Computed values

Calculations on Ta2O5 (Cmmm) with HSE06 yield a calculated band gap of 3.68 eV. As measured, Ta2O5 (phase not stated) has a band gap of 4.0 eV. With PET-OMat-S (machine-learned potential), we obtain for MgGeAs2 (Pna2_1) a cell volume per atom of 25.6 A^3/atom. With rVV10, we obtain for gamma-GaSe (-1% uniaxial strain along [1-100]) a lowest optical-branch frequency at the BZ center (negative for an imaginary mode) of 54.52 cm-1. With HSE06, we obtain for SrZn2Y (Fm-3m) an E_f of -0.18 eV atom⁻¹. Calculations on Ag2AuTlTiO4 (P-42m) with HSE12 yield a calculated band gap of 1.91 eV. With rVV10, we obtain for ordered Nb2CSe0.5S0.5Te (Cm) (+0.5% biaxial strain in the (100) plane) (remark: without LO-TO splitting) a maximum zone-center phonon frequency (no LO-TO splitting) of 555 cm-1. Calculations on TiPd2Zn (P4/mmm) with PBEsol yield a cell volume per atom of 14.6 A^3/atom. Calculations on CdZr2N (R-3m) (on the lattice of MgZr2N) with PBEsol yield a room-temperature resistivity of 38.1 μΩ-cm.